DFT results

CdHg4STe4 in Imm2
functional: Stillinger-Weber (force field)
shear modulus (Hill average): 16.78 GPa
Young's modulus (Hill average): 44.83 GPa
Poisson's ratio (Hill average): 0.336
longitudinal speed of sound in a polycrystal: 2.986 km/s
transverse speed of sound in a polycrystal: 1.484 km/s
elastic Debye temperature: 156.6 K

cubic Sc2PtPd in Fm-3m, No. 225
functional: LDA
density of states within about 0.4 eV of the Fermi level: 0.700 states/eV per atom

monoclinic B4PAs2Sb in Cm, No. 8, substitutional sulfur on the arsenic site (SAs) (site 1 of 2), 1 in 12
functional: r2SCAN+SOC
remark: doubtful: it includes the strain energy of another functional's geometry
substitution energy: 1.62 eV

CuAl2-type iron distannide, substitutional niobium on the iron site (NbFe), 25% Nb
functional: PBEsol+SOC
remark: not the ground state
density of states within about 0.4 eV of the Fermi level: 0.710 states/eV per atom
net spin moment of the cell: 4.723 μB
largest spin moment on one atom: 2.099 μB
largest orbital moment on one atom, in size: 0.085 μB

WC-type tantalum mononitride, substitutional fluorine on the nitrogen site (FN), 1 in 18
functional: HISS
density of states within about 0.4 eV of the Fermi level: 0.080 states/eV per atom

La4Ni3Pb4 in R3, neutral Ni-on-La antisite (7-fold site), 33-atom cell, from the pure elements
functional: MACE-MPA-0 (machine-learned potential)
defect formation energy: 0.94 eV

tetragonal ordered Zr0.2Ti0.8 in I4/m, No. 87, (100)-oriented surface, 13.1 Å film
functional: r2SCAN
mean distance to the nearest neighbour: 2.818 Å
distance between the film's outermost nuclei: 12.23 Å
shortest distance between two atoms: 2.691 Å

tetragonal CuIn5S4Se4 in P-42m, No. 111
functional: PBEsol
calculated widest gap near the Fermi level: 0.305 eV
calculated gap between filled and empty levels: 0.305 eV
expt.: CuIn5S4Se4 (phase not stated): band gap = 1.3 eV (film, spray pyrolysis)